{"formula": "Mo", "sg": "Im-3m", "case": "interstitial N, most stable site, N next to 6 Mo", "xc": "r2SCAN", "shortest N-Mo interatomic distance [angstrom]": 1.94, "N offset from the nearest ideal Mo position [angstrom]": 1.58}
{"formula": "gaseous MoFCl4", "case": "name: tetrachlorofluoromolybdenum", "xc": "r2SCAN-D4//ωB97X-D3(BJ)", "remark": "not checked against measurements", "first vertical ionization energy [eV]": 9.11, "IE_ad [eV]": 9.00, "EA_v [eV]": 3.31, "adiabatic electron affinity [eV]": 3.72, "vertical detachment energy of the anion [eV]": 3.84}
{"formula": "bare NiAl(110)", "case": "surface Al atom (bonded to 6 Ni and 3 Al, and to O of the adsorbate; 0.2 Å above the adsorbate-free surface's top heavy atom) beside intact adsorbed N2O, coverage 1.08 per nm²", "xc": "r2SCAN ΔSCF on r2SCAN+rVV10 geometries", "remark": "its lab check passed, but had no case like this; its calibration, in a metal, may not carry over; at best metastable, as a reacted form is lower", "Al 2p3/2 core-level binding energy (CLBE, Fermi-level reference, aligned to one measured peak) [eV]": 72.66}
{"formula": "the gas-phase oxidative addition MoCp2 + NH3 → MoH(NH2)Cp2", "xc": "ωB97X-D3(BJ)", "interatomic distance of the former N–H bond in the product [angstrom]": 2.37, "Mayer bond order (MBO) of the cleaved N–H bond in the product": 0.00, "r(Mo–N) for the bond formed in the product [angstrom]": 2.08, "Mo–N Mayer bond order in the product (new bond)": 0.96, "r(Mo–H) for the bond formed in the product [angstrom]": 1.66, "Mo–H Mayer bond order in the product (new bond)": 0.82}
{"formula": "amorphous TiO2 with 4.1 OH per nm²", "case": "reaction O-H* + HfCp(OMe)3 → O-Hf(C5H5)(OMe)2* + MeOH (HfCp(OMe)3 = (cyclopentadienyl)trimethoxohafnium), 1.46 nm² cell, gas at 10 Pa", "xc": "transition-state theory on rev-vdW-DF2//r2SCAN+rVV10", "remark": "not checked against measurements; one patch of a glass that a learned potential made; with estimated vibrations", "Arrhenius activation energy for product desorption into the gas phase at 250 °C [eV]": 1.15, "log10 of the desorption rate constant of the gaseous product in s⁻¹ at 250 °C": 7.4}
{"formula": "Bi_W in free-standing monolayer 2H-WSe2", "xc": "HSE06", "remark": "r2SCAN+rVV10 and HSE06 give different structures; such sites, shapes and spins missed their lab check", "nearest-neighbor distance of the Bi atom (to Se) in the -1 charge state [angstrom]": 2.75, "Bader net charge on bismuth in charge state -1 [e]": 1.14}
{"formula": "amorphous InGaZnO_x (In/Ga/Zn molar ratio 2/2/1)", "case": "Ga atom (bonded to 4 O; 2.50 Å from the defect) at interstitial H (charge -1; as H on metal; nearest metals Zn at 1.8 Å, In at 1.8 Å, Ga at 2.5 Å, Ga at 3.1 Å and In at 3.2 Å)", "xc": "LAK on r2SCAN geometries", "remark": "such values missed their lab check; a learned potential made the glass; usually not the lowest form at this charge", "⁷¹Ga C_Q [MHz]": -13.4}
{"formula": "Hf-alloyed SrTiO3 perovskite with 1 Hf on the Ti sublattice per 4 formula units", "case": "epitaxial (001) film, -2% misfit strain, single-domain P4 phase, pseudocubic frame with a ≤ b, at 0 K and constant strain", "xc": "r2SCAN+rVV10 with PBEsol's Born charges and ε∞", "remark": "this method missed its lab check; for one orientation of the dopants; the cell is polar, so this may be a frozen ferroelectric's response; omits the quantum motion that keeps real SrTiO3 non-polar", "mean static dielectric constant ε0": 75.8, "through-thickness static relative permittivity": 40.0, "a-axis static dielectric constant": 93.7, "εb(0)": 93.7, "static k value in the c direction": 40.0}
{"formula": "Pt2Si", "sg": "I4/mmm", "case": "(101) surface, 16.4 Å slab, relaxed in the 1×1 cell, cut between atomic planes 1.64 Å apart, with Pt outermost on both sides, for the Pt atom 1.44 Å below the outermost atom", "xc": "r2SCAN", "outward displacement from the ideal bulk position [angstrom]": -0.05, "in-plane displacement from the bulk position [angstrom]": 0.18, "QTAIM atomic charge [e]": -0.67, "shortest Pt-Si interatomic distance [angstrom]": 2.431}
{"formula": "monoclinic HfO2", "sg": "P21/c", "case": "silicon-on-hafnium substitution, charge +1, spin 1/2, about C1 symmetry, nucleus: Si with 5 O at 1.71 to 1.88 Å, part of the defect, 2.76 Å from the atom with the most spin", "xc": "HSE06", "remark": "the isotropic part lacks core polarization", "²⁹Si isotropic hyperfine coupling constant [MHz]": 15.9, "A_dip(²⁹Si) (A∥ = A_iso + 2A_dip) [MHz]": -0.49}
{"formula": "the reaction Al(N(CH3)2)2I* → Al(N(CH3)2)I* + N(CH3)2* on Al-terminated Al3Ta(110)", "xc": "harmonic transition-state theory on r2SCAN+rVV10//rev-vdW-DF2", "remark": "the same calculation in rev-vdW-DF2 missed its lab check on barriers", "log10 of the forward rate coefficient in s⁻¹ at 200 °C": 2.5, "log10 of the forward rate coefficient in s⁻¹ at 300 °C": 4.4, "log10 of the forward rate coefficient in s⁻¹ at 400 °C": 5.7, "log10(k_rev/s⁻¹) at 300 °C, per site at unit coverages": 6.7, "log10 of the reactive sticking coefficient at 300 °C": 0.0}
{"formula": "OH-terminated α-Al2O3(0001) with 15.3 bridging OH nm⁻²", "case": "band of the O-H stretch of weakly hydrogen-bonded OH bonded to two Al (2 modes per cell) at the reacting site after the step O-H* + O-MoF5* → (O)2MoF4* + HF (earlier: MoF6 binds at O-H and loses F as HF), lateral cell size 1.4 nm²", "xc": "rev-vdW-DF2", "remark": "the product may have lower forms", "⟨d⟩ of the stretching bonds [angstrom]": 0.973}